Computed values

Hf2AuB2 (Cmmm) by r2SCAN → DOS(EF) 0.37 per eV per atom
Ba6Ga2Sb (Immm) by r2SCAN → DOS(EF) 0.42 per eV per atom
Y5ON4 (Immm) by r2SCAN → DOS(EF) 0.14 per eV per atom
Li4ZrNbTe2O12 (P1) by r2SCAN → DOS(EF) 0.12 per eV per atom
Y5Sb4Te (Immm) by r2SCAN+rVV10 → DOS(EF) 0.21 per eV per atom
Ni5InSe (P4/mmm) by r2SCAN → DOS(EF) 0.62 per eV per atom
BaCuOsO5 (C2/c) by r2SCAN+U → DOS(EF) 0.22 per eV per atom
Rh2VSi (Cmcm) by r2SCAN → DOS(EF) 0.64 per eV per atom
LaMg2Pd2Sn2 (R-3m) by r2SCAN → DOS(EF) 0.45 per eV per atom
Fe2Pd7Pt2 (P-1) by r2SCAN → DOS(EF) 0.64 per eV per atom
La4ZnAl (C2/m) by r2SCAN → DOS(EF) 0.75 per eV per atom
ZrV2Mn3 (P4/mmm) by r2SCAN → DOS(EF) 0.58 per eV per atom
La5Au2Si2 (Cmce) by r2SCAN → DOS(EF) 0.86 per eV per atom
In12Sn3Sb (P4/mmm) by r2SCAN → DOS(EF) 0.45 per eV per atom
NiCuSb2 (P-3m1) by r2SCAN → DOS(EF) 0.35 per eV per atom
Zr3Co2CuAl3 (P-62m) by r2SCAN → DOS(EF) 0.23 per eV per atom